- Si(100) 2×1 with both atoms of every dimer bearing one Cl, etch step (*Si)SiCl3 + *Si-Cl → *Si-*Si + SiCl4(g), where the two that stay were already bonded before the step (SiCl4 leaving, with a neighbour's Cl; once the site has reacted with 2 Cl2; Ge in place of one of the site's Si neighbours), 1.18 nm² cell: HSE06-D3(BJ)//r2SCAN+rVV10 (remark: r2SCAN+rVV10 missed its lab check on desorption; a ligand bridges two atoms, which the equation doesn't show; includes the strain of a crowded layer; other bonds change too) reaction energy including product desorption -0.54 eV
- near-interface interstitial O atom in the Al2O3-on-GaN(0001) stack, 3.2 Å into the GaN from interface 1, the Ga face, (0001), of GaN against Al2O3, bonded to 4 Ga at charge +2, bonded to 2 Ga + 1 N at charge 0: DFT-HSE06 (remark: one site in one model; includes a wider rearrangement of the stack; the defect moves or rebonds away from this site; this method missed its lab check; includes rebonding) configuration coordinate displacement ΔQ for the +2/0 transition 13.0 amu^½ Å
- short-circuited VN(111)/Al0.86Sc0.14N(0001)/VN(111) capacitor with a wurtzite film and V-terminated electrodes, 8 cation planes thick, ordered alloy with zigzag chains of the rarer cation, rock-salt VN strained to fit the film, abrupt single-domain model: spin-polarized r2SCAN+rVV10 on geometries relaxed without spin (remark: the same calculation in HSE06 missed its lab check) EC − EF at the interface that the polarisation points away from 1.15 eV, electron SBH at the interface on the head side of the polarization vector 2.16 eV, depth of the valence-band maximum below the electrode Fermi level (P away from the interface) 2.79 eV, p-type SBH (polarization into the interface) 1.77 eV
- H interstitial close to the Si(001)/HfSiO4 interface, 0.2 Å into the amorphous HfSiO4 from interface 2, the lower (001) face of Si against HfSiO4, bonded to 2 Si at charge +1, bonded to 1 Si at charge -1, Fermi level at the VBM of Si, against H2 molecules: DFT-r2SCAN (remark: one site in one model; not checked against measurements) ΔHf (q = +1) 0.37 eV, ΔHf (q = 0) 0.56 eV, ΔHf (q = -1) 1.04 eV
- NH3-promoted Si–N hydrolysis of the silicon nitride model cluster Si(NH2)F2-N(SiH3)2 in water, 3 further explicit waters, etchant at 1 mol/L, associative path: r2SCAN-D4/SMD//B3LYP-D4 (remark: this method missed its lab check; the change with temperature is unreliable; ωB97M-V's Si-N barriers are far below those from measured etch rates) log₁₀(k_TST/s⁻¹) per bond (80 °C, [etchant] = 1 M) 6.6
- HfS2 in space group P-3m1 doped to 1.7×10²¹ cm⁻³ with Ta on the Hf sublattice (11.1% of sites), bulk layered crystal, periodic array of neutral dopants, at the undoped r2SCAN+rVV10 lattice, no spin-orbit coupling: LAK on r2SCAN+rVV10 geometries (remark: the same calculation in HSE06 missed its lab check) computed carrier-induced bandgap shift at matched electron density (undoped host, uniform neutralising background) 0.033 eV, electron optical mass in the jellium-doped pure host at equal carrier density 0.751 mₑ, unscreened plasma energy Ep of the undoped host with an equal conduction-electron density on a uniform positive background 1.74 eV
- m-hafnia, Zr at the Hf position complexed with Si at the Hf position, charge 0, atom: Zr with 7 O at 2.02 to 2.37 Å, part of the defect: r2SCAN ΔSCF (remark: such values missed their lab check, which had only other elements) ΔEB(Zr 3d) relative to Zr_Hf (q = 0) 0.01 eV, initial-state term of ΔEB(Zr 3d) (reference: Zr on the Hf site, defect charge 0) 0.01 eV, final-state relaxation contribution to the Zr 3d BE shift (reference: Zr on the Hf sublattice at charge 0) 0.00 eV
- otherwise clean 2×2-reconstructed GaAs(111)A, reaction PH3(g) + Cl* → PH2* + HCl(g) (exchange with a surface group; the molecule's H atom bonds to the surface group's Cl atom, and the rest of the molecule stays on the surface) at a surface Ga atom, a neighbouring As bears H, 1.66 nm² cell: HSE06-D3(BJ)//r2SCAN+rVV10 (remark: not checked against measurements) reactant adsorption energy (negative if bound) -0.82 eV, reaction energy from separated reactants to separated products 1.13 eV, reaction energy from separated reactants to adsorbed products, before desorption 0.68 eV, energy required to desorb the gaseous product 0.46 eV
- 4H-silicon carbide, interstitial N complexed with S at the C position, 4H polytype, charge +1, on the C site with 4 Si at 1.88 to 1.90 Å, atom: N with 1 C at 1.43 Å and 2 Si at 1.64 to 1.90 Å, part of the defect: HSE06 ΔSCF on r2SCAN geometries (remark: such values missed their lab check) ΔEB(N 1s) relative to N_C (q = +1) -2.23 eV
- aqueous-phase [La(C6H5O2)(H2O)8]2+, tricapped trigonal prismatic, singlet, ligand bound by 1 phenolic O, protonated at phenolic O; ligand, in any protonation state: catecholate: B3LYP-D4/C-PCM with no outer waters O–H bond length for the most positively charged H 0.970 Å, ZPE 758.6 kJ mol⁻¹, coordination number of La 9
- [Sn(CH2N5)(CH3N5)(OH)] dissolved in water, trigonal pyramidal, singlet, ligand bound by 2 ring N, protonated at ring N; ligand, in any protonation state: 5-aminotetrazolate: ωB97M-V/SMD//B3LYP-D4 with 12 explicit outer waters total IAO charge on the outer water molecules -0.13 e
- bare (111)-oriented iridium surface, ordered monolayer of the carboxylic acid C9H18O2 (R-COOH → RCOO* + ½ H2, R = octyl), 5.24 molecules per nm², 1 per cell: optB88-vdW on rev-vdW-DF2 geometries (remark: not checked against measurements; a thicker slab probably binds a little more strongly) grafting energy per molecule from the vapour onto the ungrafted surface (favourable when negative) -1.67 eV
- cadmium-doped InAlP2 (P-4m2) with [Cd_Al] = 1.4×10²¹ cm⁻³ (12.5% of that sublattice), ordered alloy, periodic array of neutral dopants, at the undoped r2SCAN lattice, no spin-orbit coupling: DFT-r2SCAN (remark: not checked against measurements) M_rms·V_cell for dopant scattering of holes (q = 0.78 Å⁻¹, states 0.21 eV from Ev) 67 eV Å³
- ZrSiO4 (I41/amd), Al on Si's site next to interstitial H, charge +1, spin 1/2, about C1 symmetry: r2SCAN on HSE06 geometries spin population summed over all Al atoms -0.01 electrons, spin population summed over all H atoms 0.00 electrons, spin population summed over all O atoms 1.04 electrons, spin population summed over all Si atoms -0.01 electrons, spin population summed over all Zr atoms -0.03 electrons
- monoclinic zirconium dioxide (P21/c, monoclinic), Ta at the Zr position complexed with Mg at the Zr position, charge -2, spin 1/2, about C1 symmetry, nucleus: Zr with 7 O at 2.06 to 2.28 Å, 3.45 Å from the atom with the most spin: DFT-HSE06 (remark: hardly checked against measurements for such a metal; the isotropic part is numerically unsure by about 3 MHz; the isotropic part lacks core polarization) ⁹¹Zr principal hyperfine coupling constant of smallest magnitude -10.5 MHz, A(⁹¹Zr) principal value (middle in magnitude) -11.8 MHz, ⁹¹Zr hyperfine interaction tensor eigenvalue of greatest magnitude -12.4 MHz
- Ge(110) with one H on each top Ge atom, etch step (*Ge)(*GeH)2GeCl + Cl(g) → (*GeH)2GeCl2 + *Ge• (Cl• breaking the Ge-Ge back bond), 1.36 nm² cell: r2SCAN+rVV10 (remark: without the halogen atom's spin-orbit coupling) reaction ZPE change, ΔZPE_rxn (product minus separated reactants) 0.03 eV